We ran HSE06 on tetragonal ScZrAl [#129] and found that its N(E) within ~0.2 eV of E_F is 0.625 states/eV per atom.
When hexagonal CaAg3Si2 [#191] (constrained to the CaAg3Ga2 lattice) is calculated with PBEsol, the N(E) within ~0.2 eV of E_F is 0.458 states/eV per atom, the isotropically averaged Drude plasma energy is 5.548 eV, the in-plane Drude plasma frequency is 5.515 eV, the ω_p ∥ c is 5.614 eV, the ρ × λ (directional average) is 12.23 10⁻¹⁶ Ω m² and the basal-plane resistivity scaling figure of merit (ρ_0λ) is 11.55 10⁻¹⁶ Ω m².
When hexagonal Sc3AgAl3Ge2 [#189] is calculated with TASK, the N(E) within ~0.2 eV of E_F is 0.492 states/eV per atom.
When tetragonal BaSrGa2Sn2 [#99] is calculated with r²SCAN, the N(E) within ~0.2 eV of E_F is 0.550 states/eV per atom, the isotropically averaged Drude plasma energy is 4.348 eV, the in-plane Drude plasma frequency is 5.192 eV, the ω_p ∥ c is 1.677 eV, the ρ × λ (directional average) is 20.76 10⁻¹⁶ Ω m² and the basal-plane resistivity scaling figure of merit (ρ_0λ) is 15.47 10⁻¹⁶ Ω m².
When trigonal Mg2Pd3Sb [#164] (biaxially strained by -2.4% in the (0001) plane) is calculated with vdW-DF, the N(E) within ~0.2 eV of E_F is 0.348 states/eV per atom, the energy relative to the unstrained structure is 10.66 meV/atom and the direction-averaged in-plane stress σ_ip (positive for tension) is -3.889 GPa.
When tetragonal EuMoCoP2 [#119] (constrained to the EuFeCoP2 lattice) is calculated with PBEsol+SOC, the N(E) within ~0.2 eV of E_F is 1.229 states/eV per atom, the highest spin moment of any atom is 6.405 μ_B and the largest magnitude of the atomic orbital moment μ_L is 0.318 μ_B.
When delta-AuSn (+0.5% uniaxial deformation along [0001]) is calculated with HSE12, the N(E) within ~0.2 eV of E_F is 0.307 states/eV per atom, the average v_F is 11.99 10⁵ m/s, the energy relative to the unstrained structure is 0.194 meV/atom and the uniaxial tensile stress (negative in compression) is 0.643 GPa.
We ran BEEF-vdW on hexagonal Ti3Ir2NiAl3 [#189] (biaxially strained by +3% in the (0001) plane) and found that its N(E) within ~0.2 eV of E_F is 0.567 states/eV per atom, its energy relative to the unstrained structure is 24.25 meV/atom and its direction-averaged in-plane stress σ_ip (positive for tension) is 8.330 GPa.